| formula | space group | case | method | electron work function [eV] |
|---|---|---|---|---|
| (001)-oriented RuScBa3AsO4 surface | P4/nmm, tetragonal | - | r2SCAN+rVV10 | 1.10 |
| Hf12N13 | R-3 | (31-42) surface | DFT (PBEsol) | 2.37 |
| (10-12)-oriented Ti2LiSiO2 surface | P6_3/mmc, hexagonal | - | r2SCAN meta-GGA | 3.72 |
| (11-20)-oriented GaNiCoGe2 surface | P3m1, trigonal | spin polarisation off | DFT (PBEsol) | 4.62 |